Calculated properties

We ran r2SCAN+rVV10 on an M-phase (P21/c) ZrO₂ (011) film with 8 layers of metal ions and vacuum on both sides (at -3% biaxial strain, bare) (remark: not checked against measurements) and found that its in-plane stress along the cell's 4.98 Å edge (of the equally strained bulk crystal, positive if tensile) is -9.11 GPa, its in-plane stress perpendicular to the cell's 4.98 Å edge (of the equally strained bulk crystal, positive if tensile) is -10.95 GPa, its in-plane shear stress magnitude along the cell's 4.98 Å edge (of the equally strained bulk crystal) is 1.65 GPa, its surface stress along the cell's 4.98 Å edge (positive if tensile) is 0.99 N/m, its surface stress perpendicular to the cell's 4.98 Å edge (positive if tensile) is 6.05 N/m and its magnitude of the shear surface stress along the cell's 4.98 Å edge is 0.99 N/m.